Calculations on In₃MoO₇ (P2₁, monoclinic) with r²SCAN+U yield an elastic constant (C44) of 78.6 GPa, an elastic constant (C55) of 75.6 GPa, an elastic constant (C66) of 69.2 GPa, an elastic constant (C15) of -15.1 GPa, an elastic constant (C25) of 16.6 GPa and an elastic constant (C35) of -1.7 GPa.

With r2SCAN, we obtain for AgCu₃F₇ (P1̄, triclinic) an elastic constant (C24) of 4.4 GPa, an elastic constant (C25) of -3.7 GPa, an elastic constant (C26) of -26.1 GPa, an elastic constant (C34) of 1.7 GPa, an elastic constant (C35) of 5.9 GPa and an elastic constant (C36) of -13.1 GPa.

With r2SCAN, we obtain for Ca5Al (C2/m) an elastic constant (C44) of 18.9 GPa, an elastic constant (C55) of 10.9 GPa, an elastic constant (C66) of 18.1 GPa, an elastic constant (C15) of -5.3 GPa, an elastic constant (C25) of -3.1 GPa and an elastic constant (C35) of 8.1 GPa.

With r²SCAN+rVV10, we obtain for C₉H₁₂N₂O₃ (P1̄, triclinic) an elastic constant (C24) of 5.3 GPa, an elastic constant (C25) of -2.6 GPa, an elastic constant (C26) of -0.9 GPa, an elastic constant (C34) of 0.9 GPa, an elastic constant (C35) of -2.8 GPa and an elastic constant (C36) of 0.2 GPa.

With r2SCAN, we obtain for BaPd₃Zn₂ (P6/mmm, hexagonal) an elastic constant (C11) of 150 GPa, an elastic constant (C12) of 58.8 GPa, an elastic constant (C13) of 71.4 GPa, an elastic constant (C33) of 180 GPa and an elastic constant (C44) of 42.5 GPa.

With r2SCAN, we obtain for Sc₄BiSb₂As (P2/m, monoclinic) an elastic constant (C11) of 127 GPa, an elastic constant (C12) of 40.1 GPa, an elastic constant (C13) of 52.0 GPa, an elastic constant (C22) of 126 GPa, an elastic constant (C23) of 52.1 GPa and an elastic constant (C33) of 115 GPa.

With r2SCAN, we obtain for YZnF₅ (C2/c, monoclinic) an elastic constant (C46) of -9.4 GPa.

With r2SCAN, we obtain for zirconium disilicide (Pnma, orthorhombic) an elastic constant (C44) of 124 GPa, an elastic constant (C55) of 55.9 GPa and an elastic constant (C66) of 111 GPa.

With r²SCAN+U, we obtain for Sr₈Fe₂Ru₂O₁₃ (C2/m, monoclinic) an elastic constant (C46) of 2.6 GPa.

With r2SCAN, we obtain for La2MnScS6 (P21/c) an elastic constant (C46) of 2.1 GPa.

With r2SCAN, we obtain for Mn₂Al₃ (P1̄, triclinic) an elastic constant (C44) of 54.0 GPa, an elastic constant (C55) of 82.8 GPa, an elastic constant (C66) of 79.9 GPa, an elastic constant (C14) of 0.6 GPa, an elastic constant (C15) of 8.6 GPa and an elastic constant (C16) of -12.2 GPa.

Calculations on RbCd(NO2)3 (R3) with r2SCAN yield an elastic constant (C11) of 54.2 GPa, an elastic constant (C12) of 27.1 GPa, an elastic constant (C13) of 27.4 GPa, an elastic constant (C33) of 49.8 GPa, an elastic constant (C44) of 19.8 GPa and an elastic constant (C14) of 5.1 GPa.

With r2SCAN, we obtain for Ba₂SrBN₃ (P4/mmm, tetragonal) an elastic constant (C11) of 109 GPa, an elastic constant (C12) of 35.5 GPa, an elastic constant (C13) of 45.5 GPa, an elastic constant (C33) of 120 GPa, an elastic constant (C44) of 3.4 GPa and an elastic constant (C66) of 41.0 GPa.

Calculations on BaSrPdSi₃ (Fmmm, orthorhombic) with r2SCAN yield an elastic constant (C44) of 27.3 GPa, an elastic constant (C55) of 46.8 GPa and an elastic constant (C66) of 33.5 GPa.

Calculations on Ca7Mg6Si14 (P6/mmm) with r2SCAN yield an elastic constant (C11) of 130 GPa, an elastic constant (C12) of 45.5 GPa, an elastic constant (C13) of 18.8 GPa, an elastic constant (C33) of 88.9 GPa and an elastic constant (C44) of 37.2 GPa.

Calculations on Na₂SrZnSb₂ (Pmc2₁, orthorhombic) with r²SCAN+rVV10 yield an elastic constant (C11) of 72.9 GPa, an elastic constant (C12) of 20.4 GPa, an elastic constant (C13) of 21.1 GPa, an elastic constant (C22) of 55.2 GPa, an elastic constant (C23) of 22.0 GPa and an elastic constant (C33) of 56.2 GPa.

With r2SCAN, we obtain for ZnSi₆₄ (P4̄3m, cubic) an elastic constant (C11) of 154 GPa, an elastic constant (C12) of 64.6 GPa and an elastic constant (C44) of 70.0 GPa.

With r2SCAN, we obtain for Cu2MgSiSe3S (Cm) an elastic constant (C46) of -0.5 GPa.

Calculations on WTe2 (R3m) with r²SCAN+rVV10 yield an elastic constant (C11) of 138 GPa, an elastic constant (C12) of 27.4 GPa, an elastic constant (C13) of 13.1 GPa, an elastic constant (C33) of 39.1 GPa, an elastic constant (C44) of 15.0 GPa and an elastic constant (C14) of 3.3 GPa.

With r2SCAN, we obtain for RhPtZnIn (Pmmm, orthorhombic) an elastic constant (C44) of 87.7 GPa, an elastic constant (C55) of 87.0 GPa and an elastic constant (C66) of 93.6 GPa.

Calculations on AgIn5Se4S4 (P-42m) with r²SCAN+rVV10 yield an elastic constant (C11) of 50.3 GPa, an elastic constant (C12) of 35.6 GPa, an elastic constant (C13) of 25.9 GPa, an elastic constant (C33) of 40.0 GPa, an elastic constant (C44) of 18.5 GPa and an elastic constant (C66) of 28.7 GPa.

Calculations on BaLaRh2In4 (Amm2) with r2SCAN yield an elastic constant (C11) of 89.0 GPa, an elastic constant (C12) of 72.0 GPa, an elastic constant (C13) of 41.8 GPa, an elastic constant (C22) of 110 GPa, an elastic constant (C23) of 38.8 GPa and an elastic constant (C33) of 79.3 GPa.

Calculations on Ca₂Ni₂O₅ (Pbam, orthorhombic) with r²SCAN+U yield an elastic constant (C44) of 58.3 GPa, an elastic constant (C55) of 75.2 GPa and an elastic constant (C66) of 81.3 GPa.

Calculations on C₂HAgN₄O₂ (P2₁/c, monoclinic) with r²SCAN+rVV10 yield an elastic constant (C46) of -3.1 GPa.